Computed values

## Pd2CuCd (space group #123), wavelength: 248, thickness: 10
r2SCAN, from the optical spectrum results
plasma frequency ω_p of the free electrons: 5.83 eV

## Nb5Si3 (space group #140)
r2SCAN, from the optical spectrum results
plasma frequency ω_p of the free electrons: 3.71 eV

## TaW4 (space group #87)
r2SCAN, from the optical spectrum results
plasma frequency ω_p of the free electrons: 6.72 eV

## La3RhSn (space group #62), wavelength: 633, thickness: 10
r2SCAN, from the optical spectrum results
plasma frequency ω_p of the free electrons: 1.92 eV

## NaBaNb2O6 (space group #123)
r2SCAN, from the optical spectrum results
plasma frequency ω_p of the free electrons: 3.73 eV

## Ti2InN (space group #194)
r2SCAN+rVV10, from the optical spectrum results
plasma frequency ω_p of the free electrons: 3.41 eV

## YPtGa (space group Pnma), wavelength: 633, thickness: 10
r2SCAN, from the optical spectrum results
plasma frequency ω_p of the free electrons: 4.09 eV

## RbY3Te4 (space group #194)
r2SCAN+rVV10, from the optical spectrum results
plasma frequency ω_p of the free electrons: 2.79 eV

## Sr7Au5 (space group #12)
r2SCAN+rVV10, from the optical spectrum results
plasma frequency ω_p of the free electrons: 2.46 eV

## Sr7In3N2 (space group Cmmm), wavelength: 555, thickness: 200
PBEsol, from the optical spectrum results
plasma frequency ω_p of the free electrons: 2.43 eV

## Ni6GaAs (space group #123), wavelength: 1240, thickness: 10
r2SCAN, from the optical spectrum results
plasma frequency ω_p of the free electrons: 2.19 eV

## ZrMoSi (space group #62)
r2SCAN, from the optical spectrum results
plasma frequency ω_p of the free electrons: 3.03 eV

## Dy6Ni2Ga (space group #71)
r2SCAN, from the optical spectrum results
plasma frequency ω_p of the free electrons: 1.88 eV

## FePd5 (space group #65)
r2SCAN, from the optical spectrum results
plasma frequency ω_p of the free electrons: 5.45 eV

## Zr2Ni2P3 (space group C2/m)
r2SCAN, from the optical spectrum results
plasma frequency ω_p of the free electrons: 2.60 eV

## HfCu (space group #129)
r2SCAN, from the optical spectrum results
plasma frequency ω_p of the free electrons: 4.88 eV